Computed values

With GGA-PBEsol, we obtain for Cs2CaZn2Se3S (Cm, #8) a GH of 17.62 GPa, a Young's modulus (Voigt–Reuss–Hill average) of 43.67 GPa, a Poisson's ratio (Hill) of 0.239, a longitudinal sound speed in the polycrystalline material of 3.317 km s⁻¹ and a S-wave velocity of the polycrystalline material of 1.942 km s⁻¹. With TM, we obtain for Zn5Cu3 (P4/mmm, #123) a computed E_gap of 0.00 eV. Calculations on Ba3Mg2Cu2Bi4 (P-3m1, #164) with TASK yield a computed lowest direct bandgap of 0.434 eV. Calculations on Cu7Ge (Fm-3m) with r²SCAN yield an electrical resistivity at 300 K of 6.3 μΩ cm. With PET-MAD-S 1.6 (machine-learned potential), we obtain for CaLaS2 (P4/mmm, #123) a B0 of 75 GPa. Calculations on BaCa2Zn2 (Cmmm, #65) with PET-OMat-S (machine-learned potential) (remark: without LO-TO splitting) yield a top zone-centre optical mode of 160 cm-1. With r²SCAN, we obtain for Sc2ZnAl3 (R-3m, #166) (-0.75% biaxial strain parallel to (0001)) an atomic volume of 17.4 Å³ per atom. Calculations on Cd2HgSe2Te (P3m1) with SCAN0 yield a computed lowest direct bandgap of 1.027 eV.